Calculated properties

At the hybrid DFT (HSE06) level, AsB₅P₂Sb₂(010) surface [Imm2] (3.4 Å thick layer) shows an electron affinity of 3.85 eV.

According to DFT (PBEsol), the (11-20) surface of ScIn2N3 [P3m1] (7.0 Å film) has an electron affinity of 3.75 eV.

At the r²SCAN+rVV10 level, a two-dimensional crystal of GeSe₂Sn [P2₁/c] (1L) shows an electron affinity of 3.30 eV.

At the revTPSS level, the (001) surface of NaO4I [C2/c] (11.7 Å film) shows an electron affinity of 5.80 eV.

According to hybrid DFT (HSE06), KO(110) surface [Cmce] (4.8 Å thick layer) has an electron affinity of 0.72 eV.

At the DFT (LDA) level, the (110) surface of In2SbBi [I-42d] (9.4 Å film) shows an electron affinity of 3.88 eV.

At the TASK level, CaP₄Sr₂(010) surface [Fdd2] (12.8 Å thick layer) shows an electron affinity of 1.56 eV.

At the hybrid DFT (HSE06) level, the (10-10) surface of Cs2CaCdI6 [P-3m1] (14.3 Å film) shows an electron affinity of 2.59 eV.

According to DFT (r2SCAN), O₄RhSb(010) surface [P2₁/c] (6.9 Å thick layer) (remark: doubtful: this method may have relaxed the cell to another structure than the given one) has an electron affinity of 5.97 eV.

At the DFT (PBEsol) level, HgPSb(11-20) surface [P3m1] (7.7 Å thick layer) shows an electron affinity of 4.09 eV.

According to hybrid DFT (HSE06), In₂O₅V(001) surface [Cmcm] (5.1 Å thick layer) (remark: doubtful) has an electron affinity of 3.13 eV.

According to mBEEF, the (11-20) surface of Ge5Si4C [R3m] (3.8 Å film) has an electron affinity of 4.70 eV.

According to MS-B86bl, a two-dimensional crystal of C₂MnO₆ [R-3] (4-layer slab) has an electron affinity of 5.60 eV.

According to PBEsol+D3(BJ), the (100) surface of Ba5SSe4 [Immm] (9.2 Å film) has an electron affinity of 1.99 eV.

At the DFT (PBEsol) level, the (11-20) surface of MgCd3S2Se2 [R3m] (6.3 Å film) shows an electron affinity of 3.95 eV.

At the HSE06@PBE level, BrKO₃(11-20) surface [R3m] (11.9 Å thick layer) shows an electron affinity of 2.04 eV.

According to DFT (PBEsol), BaLiP(11-20) surface [P6₃/mmc] (6.7 Å thick layer) has an electron affinity of 2.77 eV.

At the DFT (r2SCAN) level, a neutral Te vacancy in a sheet of Cl₂PtTe (simulation box of 32 atoms) (remark: doubtful) shows an electron affinity of 5.13 eV.

At the PBEsol+D3(BJ) level, Bi₅Sb₇(010) surface [Cm] (6.6 Å thick layer) shows an electron affinity of 4.38 eV.

According to hybrid DFT (HSE06), Ag₂As₂CaLi₂(10-11) surface [R-3m] (11.2 Å thick layer) has an electron affinity of 3.09 eV.

At the hybrid DFT (HSE06) level, LuPo₂Tl(11-20) surface [R-3m] (8.8 Å thick layer) shows an electron affinity of 3.20 eV.

At the vdW-DF3-opt2 level, HgTe₃Zn₂(010) surface [Imm2] (6.6 Å thick layer) shows an electron affinity of 4.02 eV.

According to vdW-DF, a two-dimensional crystal of GaIn₇Se₈ [R3m] (1L) has an electron affinity of 4.77 eV.

According to DFT (r2SCAN), Mg₂O₃Zn(100) surface [Cmc2₁] (9.8 Å thick layer) has an electron affinity of 2.55 eV.

At the hybrid DFT (HSE06) level, AsGa₂Sb(100) surface [Pmn2₁] (6.2 Å thick layer) shows an electron affinity of 4.52 eV.

According to hybrid DFT (HSE06), CGe₃(11-20) surface [R-3m] (3.6 Å thick layer) has an electron affinity of 4.19 eV.

At the HSE06+D3(BJ) level, a two-dimensional crystal of HfSTe [P3m1] (1L) (remark: doubtful) shows an electron affinity of 4.44 eV.

According to optPBE-vdW, a (010) film of TlCdSb (about 10 Å thick) has an electron affinity of 3.96 eV.

According to hybrid DFT (HSE06), α-AlBr₄Cu(101) surface (5.0 Å thick layer) has an electron affinity of 2.69 eV.

At the DFT (PBEsol) level, the (001) surface of RbSrCl3 [Pnma] (15.2 Å film) shows an electron affinity of 1.98 eV.

According to r²SCAN+rVV10, a two-dimensional crystal of BiTe₂ [C2/m] (2-layer slab) has an electron affinity of 3.91 eV.

According to r²SCAN+D3(BJ)-ATM, the (110) surface of Na5H4F [C2/m] (9.5 Å film) has an electron affinity of 0.98 eV.